DFT (r2SCAN) run on RbLiZn2O3 (No. 136) finished: Rb root mean square displacement (1D RMSD) at 298 K = 0.113 Å, Li root mean square displacement (1D RMSD) at 298 K = 0.100 Å, Zn root mean square displacement (1D RMSD) at 298 K = 0.085 Å, O root mean square displacement (1D RMSD) at 298 K = 0.089 Å
DFT (r2SCAN) run on Ba3Sc2O5Te (P4/mmm) finished: Ba root mean square displacement (1D RMSD) at 298 K = 0.089 Å, Sc root mean square displacement (1D RMSD) at 298 K = 0.071 Å, O root mean square displacement (1D RMSD) at 298 K = 0.097 Å, Te root mean square displacement (1D RMSD) at 298 K = 0.096 Å
DFT (r2SCAN) run on BaY2GeN4 (No. 63) finished: Ba root mean square displacement (1D RMSD) at 298 K = 0.083 Å, Y root mean square displacement (1D RMSD) at 298 K = 0.061 Å, Ge root mean square displacement (1D RMSD) at 298 K = 0.058 Å, N root mean square displacement (1D RMSD) at 298 K = 0.077 Å
DFT (r2SCAN) run on CdZn3O4 (No. 31) finished: Cd root mean square displacement (1D RMSD) at 298 K = 0.102 Å, Zn root mean square displacement (1D RMSD) at 298 K = 0.092 Å, O root mean square displacement (1D RMSD) at 298 K = 0.092 Å
DFT (r2SCAN) run on Co2FeAl (P4/mmm) finished: Co root mean square displacement (1D RMSD) at 298 K = 0.059 Å, Fe root mean square displacement (1D RMSD) at 298 K = 0.057 Å, Al root mean square displacement (1D RMSD) at 298 K = 0.063 Å
DFT (r2SCAN) run on BaPdF4 (No. 140) finished: Ba root mean square displacement (1D RMSD) at 298 K = 0.111 Å, Pd root mean square displacement (1D RMSD) at 298 K = 0.103 Å, F root mean square displacement (1D RMSD) at 298 K = 0.145 Å
DFT (r2SCAN) run on SrCo2Al9 (P6/mmm) finished: Sr root mean square displacement (1D RMSD) at 298 K = 0.120 Å, Co root mean square displacement (1D RMSD) at 298 K = 0.062 Å, Al root mean square displacement (1D RMSD) at 298 K = 0.082 Å
r²SCAN+U run on K2FeF5 (No. 12) finished: K root mean square displacement (1D RMSD) at 298 K = 0.128 Å, Fe root mean square displacement (1D RMSD) at 298 K = 0.091 Å, F root mean square displacement (1D RMSD) at 298 K = 0.137 Å
DFT (r2SCAN) run on KV2SbO8 (No. 62) finished: K root mean square displacement (1D RMSD) at 298 K = 0.159 Å, V root mean square displacement (1D RMSD) at 298 K = 0.084 Å, Sb root mean square displacement (1D RMSD) at 298 K = 0.076 Å, O root mean square displacement (1D RMSD) at 298 K = 0.121 Å
r²SCAN+rVV10 run on Ba3GaS4Cl (Pnma) finished: Ba root mean square displacement (1D RMSD) at 298 K = 0.111 Å, Ga root mean square displacement (1D RMSD) at 298 K = 0.094 Å, S root mean square displacement (1D RMSD) at 298 K = 0.117 Å, Cl root mean square displacement (1D RMSD) at 298 K = 0.135 Å
DFT (r2SCAN) run on GdTaO4 (No. 13) finished: Gd root mean square displacement (1D RMSD) at 298 K = 0.063 Å, Ta root mean square displacement (1D RMSD) at 298 K = 0.057 Å, O root mean square displacement (1D RMSD) at 298 K = 0.078 Å
DFT (r2SCAN) run on MnCrVSe4 (No. 8) finished: Mn root mean square displacement (1D RMSD) at 298 K = 0.101 Å, Cr root mean square displacement (1D RMSD) at 298 K = 0.086 Å, V root mean square displacement (1D RMSD) at 298 K = 0.092 Å, Se root mean square displacement (1D RMSD) at 298 K = 0.089 Å
DFT (r2SCAN) run on CuInO(PO4) (No. 62) finished: Cu root mean square displacement (1D RMSD) at 298 K = 0.080 Å, In root mean square displacement (1D RMSD) at 298 K = 0.069 Å, P root mean square displacement (1D RMSD) at 298 K = 0.068 Å, O root mean square displacement (1D RMSD) at 298 K = 0.097 Å
DFT (r2SCAN) run on Mg2GaSbO6 (No. 146) finished: Mg root mean square displacement (1D RMSD) at 298 K = 0.069 Å, Ga root mean square displacement (1D RMSD) at 298 K = 0.061 Å, Sb root mean square displacement (1D RMSD) at 298 K = 0.050 Å, O root mean square displacement (1D RMSD) at 298 K = 0.068 Å
r²SCAN+U run on PbMnO(BO3) (No. 62) finished: Pb root mean square displacement (1D RMSD) at 298 K = 0.098 Å, Mn root mean square displacement (1D RMSD) at 298 K = 0.077 Å, B root mean square displacement (1D RMSD) at 298 K = 0.085 Å, O root mean square displacement (1D RMSD) at 298 K = 0.097 Å
r²SCAN+rVV10 run on RhSbS4 (No. 12) finished: Rh root mean square displacement (1D RMSD) at 298 K = 0.069 Å, Sb root mean square displacement (1D RMSD) at 298 K = 0.081 Å, S root mean square displacement (1D RMSD) at 298 K = 0.083 Å
DFT (r2SCAN) run on natrotantite (Na2Ta4O11) finished: Na root mean square displacement (1D RMSD) at 298 K = 0.140 Å, Ta root mean square displacement (1D RMSD) at 298 K = 0.065 Å, O root mean square displacement (1D RMSD) at 298 K = 0.084 Å
DFT (r2SCAN) run on CsPO2F2 (No. 62) finished: Cs root mean square displacement (1D RMSD) at 298 K = 0.172 Å, P root mean square displacement (1D RMSD) at 298 K = 0.169 Å, O root mean square displacement (1D RMSD) at 298 K = 0.209 Å, F root mean square displacement (1D RMSD) at 298 K = 0.270 Å
DFT (r2SCAN) run on BaCF (No. 12) finished: Ba root mean square displacement (1D RMSD) at 298 K = 0.107 Å, C root mean square displacement (1D RMSD) at 298 K = 0.138 Å, F root mean square displacement (1D RMSD) at 298 K = 0.129 Å
DFT (r2SCAN) run on SrSO4 (No. 181) finished: Sr root mean square displacement (1D RMSD) at 298 K = 0.097 Å, S root mean square displacement (1D RMSD) at 298 K = 0.096 Å, O root mean square displacement (1D RMSD) at 298 K = 0.125 Å
DFT (r2SCAN) run on Tb2SiO4Se (No. 57) finished: Tb root mean square displacement (1D RMSD) at 298 K = 0.073 Å, Si root mean square displacement (1D RMSD) at 298 K = 0.060 Å, O root mean square displacement (1D RMSD) at 298 K = 0.075 Å, Se root mean square displacement (1D RMSD) at 298 K = 0.087 Å
r²SCAN+rVV10 run on Bi2CuF12 (P-1) finished: Bi root mean square displacement (1D RMSD) at 298 K = 0.104 Å, Cu root mean square displacement (1D RMSD) at 298 K = 0.106 Å, F root mean square displacement (1D RMSD) at 298 K = 0.139 Å
DFT (r2SCAN) run on Ca2SeS (R-3m) finished: Ca root mean square displacement (1D RMSD) at 298 K = 0.092 Å, Se root mean square displacement (1D RMSD) at 298 K = 0.087 Å, S root mean square displacement (1D RMSD) at 298 K = 0.089 Å
DFT (r2SCAN) run on Ca2ZrSi4O12 (No. 11) finished: Ca root mean square displacement (1D RMSD) at 298 K = 0.093 Å, Zr root mean square displacement (1D RMSD) at 298 K = 0.067 Å, Si root mean square displacement (1D RMSD) at 298 K = 0.070 Å, O root mean square displacement (1D RMSD) at 298 K = 0.104 Å